Computed values

r2SCAN gives the (11-20) surface of Ba5Sr2 (R-3m) (10.2 Å film) a WF of 2.4 eV. SevenNet-0 (machine-learned potential) gives monoclinic GdNbO4 a V/N of 13 Å³/atom. HSE06 predicts that the CN3Nb3Zr (11-20) surface (P3m1) (4.6 Å thin film) (remark: doubtful: it includes the strain energy of another functional's geometry) has a surface energy per unit area of 2.8 J/m2. MGGAC gives the GaInS2 (010) surface (C2/c) (11.9 Å thin film) an E_vac − E_VBM of 5.7 eV. HISS predicts that the CaSSeY (11-20) surface (R3m) (5.9 Å thin film) has a computed VBM–CBM gap of 0.0 eV. PBEsol gives the AgBrH3N (010) surface (P21/m) (8.9 Å thin film) an E_vac − E_VBM of 5.2 eV. WC predicts that the Al2CuIrRu2 (101) surface (P4/mmm) (8.4 Å thin film) has a density of states within about 0.2 eV of the Fermi energy of 1.018 states/eV per atom. rev-vdW-DF2 gives an indium-for-palladium substitution (In_Pd) in L11 AgPd (R-3m) (1 out of 16) (remark: doubtful: it includes the strain energy of another functional's geometry) an energy of substitution of -0.9 eV.